When tetragonal Al$_8$Cr$_4$Gd (No. 139) is calculated with r2SCAN, the logarithmic derivative of the magnetic moment with respect to volume is 0.67 and the bulk modulus is 95.9 GPa.